Computed values

lead zirconium oxide (PbZrO3) in Pbam, selenium substitutional on oxygen, 4f site, 2-fold Zr coordination, mean distance 2.05 Å by r2SCAN -> Bader charge of the Se atom (defect charge +6) 1.37 e, Bader charge of the Se atom (defect charge 0) -1.09 e, Bader charge of the Se atom (defect charge -2) -1.07 e, Bader charge of the Se atom (defect charge -4) -1.07 e